Simulation summary

1. CoNbO4 (100) in I41md, #109, no spin: r2SCAN ionization potential (IP) 6.82 eV
2. AgIn2O4Rb in P-3m1, #164, elements: metals: r2SCAN minimum swap energy ΔE_swap over pairs of unlike atoms 1.40 eV
3. ordered HfTe0.5Se1.5 in P-3m1, #164: r2SCAN electronic part of the relative permittivity at the r²SCAN level 11.88
4. BaO24Pb8V6 in P-3m1, #164: r2SCAN magnetic moment per atom 0.00 μB/atom
5. Cd16Mg8O32PdZn7 in C2/m, #12: r2SCANh E_form -1.66 eV atom⁻¹
6. massicot (lead(II) oxide): vdW-DF3-opt2 density 9.43 g cm⁻³, formation energy with respect to competing phases -190 meV/atom [observed: density = 9.641 g/cm³ (massicot, 300 K, X-ray cell volume)]
7. Co2FeGaGeMnNi2 in P-4m2, #115: r2SCAN max. atomic moment 3.65 μB, magnetization 1.38 T, Fermi-level spin polarization magnitude 31 %, energy by which FM order is favored over the best competing order 62.1 meV per magnetic atom
8. MnF2 (manganese(II) fluoride) in Pbca, #61, ion: F, by: vacancy, directions: 1: r2SCAN+U (on a learned potential's structures, which DFT didn't relax again where its forces were small, with any size correction from that potential's own relaxations) migration energy for vacancy-mediated F diffusion along the most favorable pathway 0.14 eV
9. AlB4SiTa4 in P2/c, #13: r2SCAN magnetic moment per atom 0.00 μB/atom
10. NO4Sr3V (100) in P21/c, #14: r2SCAN (remark: on (100), next to O and Sr) activation barrier Ea for H2(ads) dissociation calculated with the r2SCAN functional 0.12 eV, r2SCAN TS energy for H2 dissociation relative to the gas-phase molecule and clean surface -0.03 eV, energy of dissociatively adsorbed H2 with adjacent fragments, using the r²SCAN functional -0.48 eV
11. CsSrSb in P4/nmm: r2SCAN+rVV10 E_form -1.00 eV atom⁻¹
12. ordered Cs1.875Na0.125PdI2Cl4 in Cm, #8: HSEsol E_form -1.22 eV atom⁻¹
13. N3SmW in Pna21, #33: r2SCAN (remark: 4f moments left out) magnetic moment per atom 0.00 μB/atom
14. HfPdS6Ti2 in P312, #149: r2SCAN E_form -1.43 eV atom⁻¹
15. Au2B4Hf3 in P-3m1, #164: r2SCAN E_form -0.81 eV atom⁻¹
16. O6Tl2W in P2/c, #13: HSE06 calculated smallest valence-to-conduction band separation at the same k-point 2.49 eV, calculated band gap with SOC 2.50 eV
17. Al4Ga2Mg2O11 in C2/m, #12: r2SCAN E_form -2.83 eV atom⁻¹
18. Al3Cu4 in R-3, #148: r2SCAN incompressibility 142 GPa
19. Cl10Er6Pt in P-1, #2: HSE06 (remark: 4f levels left out) calculated Eg 1.20 eV
20. Nb7S16Sn in Pmma, #51: r2SCAN+rVV10 incompressibility 48 GPa
21. Co3Ir5 in C2/c, #15: r2SCAN max. atomic moment 2.07 μB, magnetization 0.83 T, Fermi-level spin polarization magnitude 12 %, energy by which FM order is favored over the best competing order 28 meV per magnetic atom
22. Pt4Ge2As3Se3 in P21, (001) surface: the study of adsorption in HSE06+D4 (starting from r2SCAN's structures) H adsorption energy (HSE06+D4) -0.26 eV, S adsorption energy (HSE06+D4) -0.01 eV, HSE06-D4 adsorption energy of H relative to that of S -0.25 eV
23. CoCu2In3 in Cmmm, #65: r2SCAN incompressibility 94 GPa
24. Ca3Sn2O7 in Cmc21: r2SCAN+rVV10 incompressibility 151 GPa